First-principles data

[GGA-PBEsol] CaPd3Si2 in Imm2, As substituting for Si (site 2 of 2), 1 in 12 (remark: doubtful: the result may have an error that comes from the set-up or the analysis): mean distance from the doped site to its 7 nearest neighbours = 2.634 Å
[r²SCAN] triclinic Y2C3N6 in P-1, Rh_Y defect, substituted fraction x = 1/6 (remark: doubtful: the result may have an error that comes from the set-up or the analysis): mean distance from the doped site to its 7 nearest neighbours = 2.247 Å
[r²SCAN] monoclinic Y2O3 in C2/m, Sc_Y defect (site 1 of 3), substituted fraction x = 1/18 (remark: doubtful: the result may have an error that comes from the set-up or the analysis): mean distance from the doped site to its 7 nearest neighbours = 2.368 Å
[HSE] tetragonal BaSc2O4 in I41/amd, Cl_O defect, substituted fraction x = 1/16: mean distance from the doped site to its 7 nearest neighbours = 2.894 Å, change in volume per atom = 4.822 %
[r²SCAN] monoclinic TiRuO3 in P21/m, Cd_Ti defect, substituted fraction x = 1/8 (remark: doubtful: a label or description may not fit the structure that was computed): mean distance from the doped site to its 7 nearest neighbours = 2.592 Å